Sr2Mg3Ag (space group R-3m); r²SCAN; maximum ρλ over the transport axes 17.8 ×10⁻¹⁶ Ω m²